B3LYP-D4/C-PCM run on second intermediate in the aqueous cleavage of the B-O bond of B(OH)2-OSi(OH)3 (a cluster model of borosilicate glass) by OH⁻, 2 further explicit waters, etchant at 1 mol/L, associative path; at this point: adduct finished: length of the B–O bond to the leaving group = 1.480 Å
B3LYP-D4/C-PCM run on the second transition state in the aqueous cleavage of the B-O bond of B(OH)2-OSi(OH)3 (a cluster model of borosilicate glass) by HF, 6 further explicit waters, etchant at 1 mol/L, associative path; at this point: H transfer finished: length of the B–O bond to the leaving group = 1.550 Å, imaginary frequency magnitude = 559 cm-1